Computed values

beta′-Mg9Si5, copper on the magnesium site (11-fold site), 1 in every 18 substituted by r2SCAN meta-GGA → length of lattice vector a 7.151 Å, c 12.08 Å, average bond length at the dopant site (11 nearest neighbors) 3.026 Å, atomic volume change ΔΩ/Ω_0 -0.385 %
(110)-oriented AsCaPt surface in Pmc21, 3.9-Å-thick slab by HISS → ionisation energy 2.99 eV
(101)-oriented In2Ni4Sr surface in I4/mcm, 8.3-Å-thick slab by r2SCAN+rVV10 → calculated E_gap 0.00 eV
AlGa3Hg2Se4 in Cm by DFT-LDA → directional harmonic mean hole mass ⟨1/m_h*⟩⁻¹ 0.335 m0, ΔH_mix relative to HgGa2Se2 (C2/m) and HgAl2Se2 (C2/m) -7.889 meV/atom
HITeZr in R3m, ultrathin sheet, 4 layers thick by DFT-LDA → energy of cleavage 0.36 J/m²
Na4LiSbO5 in Cm by HSE06 hybrid DFT → calculated E_gap 3.61 eV
hexagonal InGaO3 in P63/mmc, B substituting for Ga, 1 in 6 by PET-OMat-S (machine-learned potential) → substitution energy 1.04 eV
CaSn2S5 in Pmmn, sheet, 2 layers by r2SCAN+rVV10 → ionisation energy 6.59 eV